Computed values

| Formula | Space group | Theory | Cell volume per atom [A^3/atom] |
|---|---|---|---|
| trigonal WNbAl<sub>10</sub> | P312 | DFT-r2SCAN | 15.5 |